Calculated properties

At the r2SCAN on HSE06 geometries level, a Cr atom occupying an In lattice site in bixbyite In2O3 (Ia-3) (charge +2, spin 1/2, on the In site with 6 O at a mean 2.19 Å, about C2 symmetry, nucleus: In with 6 O at 2.12 to 2.32 Å, 3.35 Å from the atom with the most spin, mean of 2 alike) (remark: the isotropic part lacks core polarization) shows a ¹¹⁵In isotropic hyperfine constant of 82.8 MHz and an anisotropic ¹¹⁵In hyperfine interaction constant b (A∥ = a + 2b) of 3.22 MHz.